Computed values

- LaIn3Se6 (lanthanum indium selenide) (P21/m, No. 11): r2SCAN+rVV10 nearest-neighbour In–Se distance 2.67 Å, nearest-neighbour La–Se distance 2.99 Å
- Y4MgS7 (yttrium magnesium sulfide) (Cm, No. 8): r²SCAN bulk modulus divided by modulus of rigidity 2.00, P-wave velocity V_P 5.83 km s⁻¹, S-wave velocity V_S 3.19 km s⁻¹, average speed of sound 3.56 km s⁻¹, Debye temp. 378 K, κ_L,min 0.86 W/m-K
- Rb4MgCl6 (rubidium magnesium chloride) (R-3c, No. 167): r2SCAN+rVV10 average volume per atom 30.2 Å³ per atom
- Gd2GeWO8 (I-4, No. 82): r²SCAN number of 5d electrons per gadolinium atom in filled states 1.1, occupied Gd 5d band center relative to the valence band maximum -3.01 eV, number of 4f electrons per gadolinium atom in filled states 7.1, occupied Gd 4f band center relative to the valence band maximum -2.21 eV, number of 4s electrons per germanium atom in filled states 0.6, occupied Ge 4s band center relative to the valence band maximum -6.23 eV
- LaPd6Cu6 intermetallic (Immm, No. 71): r²SCAN average QTAIM atomic volume of La 18.9 Å3, average QTAIM atomic volume of Pd 16.8 Å3, average QTAIM atomic volume of Cu 11.7 Å3
- Ca4BiAsO (I4mm): r2SCAN shifted to the HSE06 gap+SOC theoretical absorption threshold measured from the band-gap energy 0.20 eV, direct-transition absorption onset at α = 10 × 10⁴ cm⁻¹ 2.43 eV, α at 589 nm (direct transitions only) 5.3 per μm, limiting efficiency of a 0.5-micrometre-thick solar cell based on the direct absorption spectrum 25.3 %
- Cs3BaMg2Br9 (cesium barium magnesium bromide) (P-3m1, No. 164): r2SCAN+rVV10 electric field gradient (EFG) V_zz at barium nuclei -4.57 ×10²¹ V/m², η_Q(Ba) 0.00, unsigned quadrupole coupling constant (QCC) of Ba 26.1 MHz, highest Ba NQR frequency 13.0 MHz, electric field gradient (EFG) V_zz at magnesium nuclei 0.071 ×10²¹ V/m², η_Q(Mg) 0.00
- Au6Zn12Ga (R-3): r²SCAN electronic density of states at the Fermi level N(E_F) 0.23 per eV per atom
- La3MnGaSe7 (lanthanum manganese gallium selenide) (P63, No. 173): r2SCAN+rVV10 m*_DOS (electrons) 6.5 m_0, 300 K effective density of conduction-band states N_C 4.2e+20 per cm³, E(next same-spin CB) − E(lowest CB) 0.00 eV, effective mass of a hole (m*_h) 2.2 m_0, DOS effective mass m*_DOS (holes) 4.2 m_0, effective density of states in the valence band at room temperature 2.2e+20 per cm³
- La2Rh4Ga3Sn intermetallic (P-4m2, No. 115): r²SCAN average Bader charge of La 1.62 e, average Bader charge of Rh -1.02 e, average Bader charge of Ga 0.19 e, average Bader charge of Sn 0.27 e
- Ca2Pt6AsP (Pmmn): r²SCAN average Bader charge of Ca 1.49 e, average Bader charge of Pt -0.55 e, average Bader charge of As 0.11 e, average Bader charge of P 0.19 e
- Y4NiZn intermetallic (F-43m, No. 216): r²SCAN number of 4d electrons per yttrium atom in filled states 2.2, E_F-referenced center of mass of the occupied Y 4d partial DOS -1.35 eV, number of 3d electrons per nickel atom in filled states 8.9, E_F-referenced center of mass of the occupied Ni 3d partial DOS -2.12 eV, number of 3d electrons per zinc atom in filled states 10, E_F-referenced center of mass of the occupied Zn 3d partial DOS -6.95 eV
- RbMn5Se8 (rubidium manganese selenide) (C2/m, No. 12): r²SCAN magnetic moment 1.43 μB per atom
- Bi2CoPd3O8 (bismuth cobalt palladium oxide) (P-1, No. 2): r2SCAN+U ratio of absorption cross-section to particle volume for a small sphere suspended in water at wavelengths of 400 to 700 nm 7.0 μm²/μm³, ratio of absorption cross-section to particle volume for a small sphere suspended in water at wavelengths of 700 to 1350 nm 7.8 μm²/μm³
- Ca2SF2 (P-3m1): r²SCAN band-gap shift per unit pressure 27.4 meV/GPa, theoretical V(dE_g/dV) -1.99 eV, theoretical logarithmic volume derivative of the minimum direct bandgap -2.03 eV, hydrostatic bulk modulus 72.6 GPa
- CaTiVIr2 intermetallic (I-4m2, No. 119): r²SCAN colour parameter L* 73, color coordinate a* -2, CIE 1976 b* coordinate 6, chroma C* 6